Ca2Cd2AsPCl2 in Pmm2 | PET-OMat-S+D3(BJ) (machine-learned potential) | mixing enthalpy with respect to P-6m2 CdCaAsCl and P-6m2 CdCaPCl -0.134 meV per atom